DFT results

With r²SCAN, we obtain for Sn_i in amorphous Ti₄₇N₃₃O₂₀ (initially placed in the largest voids and relaxed, averaged over sites) (remark: a learned potential made the glass) a Bader charge of Sn at rest of -0.47 e, a V_B(Sn), relaxed site of 26.6 Å³, a magnetic moment of Sn at rest of 0 μB and a nearest-neighbour distance from Sn at its equilibrium position of 2.40 Å.